{"compound": "diamond-cubic germanium", "space_group": "No. 227", "system": "vacancy complexed with indium at a substitutional site, at the measured lattice, charge 0, spin 1/2, about C2h symmetry, nucleus: Ge with 4 Ge at 2.45 to 2.46 Å, 6.34 Å from the atom with the most spin, mean of 2 alike", "method": "HSE06", "remark": "probably depends on the cell's size; sensitive to the k-mesh; the isotropic part lacks core polarization", "isotropic ⁷³Ge hyperfine coupling a [MHz]": -6.81, "axial ⁷³Ge hyperfine coupling b (A∥ = a + 2b) [MHz]": -0.23}